First-principles data

[rVV10] PbHgSe2 (R3m): lowest zone-centre optic mode frequency (negative when imaginary) = 12.72 1/cm
[DFT (r2SCAN)] rhombohedral BaB2SnO6 (R-3), biaxially strained by -1.5% in the (0001) plane, cell otherwise fixed: lowest zone-centre optic mode frequency (negative when imaginary) = 97.01 1/cm, orientationally averaged electronic relative permittivity εr,∞ = 3.054, mean long-wavelength refractive index = 1.748, birefringence (ne − no) = -0.089
[HSE06+D3] trigonal HgAlSI (P3m1): lowest zone-centre optic mode frequency (negative when imaginary) = 14.75 1/cm
[DFT (PBEsol)] CaYCuZn (F-43m): lowest zone-centre optic mode frequency (negative when imaginary) = 78.47 1/cm, electron-phonon coupling constant λ = 0.374, average distance an electron travels between collisions at room temperature = 6.047 nm
[optB88-vdW] NaLiTa2S4 (P-3m1): lowest zone-centre optic mode frequency (negative when imaginary) = 46.77 1/cm
[DFT (PBEsol)] FePtCu2 (P4mm), on the lattice of FeNiCu2: lowest zone-centre optic mode frequency (negative when imaginary) = 123.1 1/cm
[DFT (PBEsol)] tetragonal GaAl2P3 (I-4m2), at 0.5 GPa: lowest zone-centre optic mode frequency (negative when imaginary) = 106.4 1/cm, directionally averaged lattice thermal conductivity κL at room temperature = 39.58 W/(m·K), κL perpendicular to c at room temperature = 44.03 W/(m·K), average κL at room temperature (isotopically pure) = 40.39 W/(m·K)
[DFT (r2SCAN)] cubic K6OTe2 (Fm-3m): lowest zone-centre optic mode frequency (negative when imaginary) = 39.24 1/cm, orientationally averaged electronic relative permittivity εr,∞ = 3.785, mean long-wavelength refractive index = 1.946, birefringence (ne − no) = 0.000
[BEEF-vdW] trigonal NbWSe3Te (P3m1): lowest zone-centre optic mode frequency (negative when imaginary) = 11.90 1/cm
[DFT (r2SCAN)] orthorhombic ScGe2 (Cmcm), biaxially strained by +2% in the (001) plane, cell otherwise fixed: lowest zone-centre optic mode frequency (negative when imaginary) = 79.28 1/cm
[HSE06+D3] trigonal ZrN2O6F2 (P-3m1): lowest zone-centre optic mode frequency (negative when imaginary) = -102.0 1/cm
[DFT (PBEsol)] rhombohedral Zn3Ga5 (R-3m): lowest zone-centre optic mode frequency (negative when imaginary) = -38.31 1/cm
[DFT (LDA)] AlGaSnI6 (R3): lowest zone-centre optic mode frequency (negative when imaginary) = 29.53 1/cm
[HSE03] tetragonal HfZrZnIn (P4mm), in the HfTiZnIn lattice: lowest zone-centre optic mode frequency (negative when imaginary) = 102.7 1/cm
[rVV10] ZrV2S4Se2 (P-3m1): lowest zone-centre optic mode frequency (negative when imaginary) = 27.70 1/cm
[r²SCAN+D3(BJ)-ATM] tetragonal LaLuCu2O2Se2 (P4mm): lowest zone-centre optic mode frequency (negative when imaginary) = 51.77 1/cm, orientationally averaged electronic relative permittivity εr,∞ = 7.322, mean long-wavelength refractive index = 2.706
[DFT (PBEsol)] Pb2O3 (P21/c): lowest zone-centre optic mode frequency (negative when imaginary) = 40.84 1/cm
[PET-OMat-S (machine-learned potential)] orthorhombic NiPd5 (Cmmm): lowest zone-centre optic mode frequency (negative when imaginary) = 117.2 1/cm
[DFT (PBEsol)] cubic Y6AlSnC2 (Fm-3m): lowest zone-centre optic mode frequency (negative when imaginary) = 56.21 1/cm
[MACE-MPA-0 (machine-learned potential)] tetragonal HfRuCuSi2 (I-4m2), biaxially strained by +1.5% in the (001) plane: lowest zone-centre optic mode frequency (negative when imaginary) = 82.23 1/cm
[DFT (r2SCAN)] rhombohedral Ge3C (R-3m): lowest zone-centre optic mode frequency (negative when imaginary) = 56.23 1/cm
[BEEF-vdW] stannite Cu2ZnGeTe4: lowest zone-centre optic mode frequency (negative when imaginary) = 47.92 1/cm
[DFT (r2SCAN)] monoclinic Ga4SiO8 (C2/m): lowest zone-centre optic mode frequency (negative when imaginary) = 108.2 1/cm, orientationally averaged electronic relative permittivity εr,∞ = 3.469, mean long-wavelength refractive index = 1.863
[DFT (PBEsol)] Pd3Se2 (R32): lowest zone-centre optic mode frequency (negative when imaginary) = 120.9 1/cm, e-ph resistivity at room temperature (I ∥ ab) = 22.89 μΩ-cm, phonon-limited electrical resistivity ρc at room temperature = 22.34 μΩ-cm, electron-phonon coupling constant λ = 0.221, average distance an electron travels between collisions at room temperature = 10.26 nm
[PET-OMat-S (machine-learned potential)] monoclinic Nb2WTaC4 (Cm): lowest zone-centre optic mode frequency (negative when imaginary) = 127.7 1/cm
[DFT (r2SCAN)] tetragonal Li5PS (P4/mmm), under uniaxial strain of +1.6% in the [001] direction: lowest zone-centre optic mode frequency (negative when imaginary) = 165.1 1/cm, orientationally averaged electronic relative permittivity εr,∞ = 5.186, mean long-wavelength refractive index = 2.277, birefringence (ne − no) = -0.009
[rVV10] rhombohedral Sn3TeSe5 (R3), biaxially strained by -1.5% in the (0001) plane: lowest zone-centre optic mode frequency (negative when imaginary) = 47.81 1/cm
[DFT (PBEsol)] tetragonal Ca3Hg2Ga (P4/mmm), in the Ca3Ag2Ga lattice: lowest zone-centre optic mode frequency (negative when imaginary) = 52.62 1/cm
[DFT (r2SCAN)] monoclinic Ti2NbV2Fe (C2/m), biaxially strained by -4.5% in the (100) plane, cell otherwise fixed: lowest zone-centre optic mode frequency (negative when imaginary) = 135.7 1/cm
[rVV10] orthorhombic SnO (Pca21), at 4 GPa: lowest zone-centre optic mode frequency (negative when imaginary) = 37.26 1/cm
[DFT (r2SCAN)] monoclinic CrGaV2O8 (C2/m): lowest zone-centre optic mode frequency (negative when imaginary) = 169.3 1/cm
[PET-OMat-S (machine-learned potential)] trigonal MoTi2SiC4 (P3m1): lowest zone-centre optic mode frequency (negative when imaginary) = 95.71 1/cm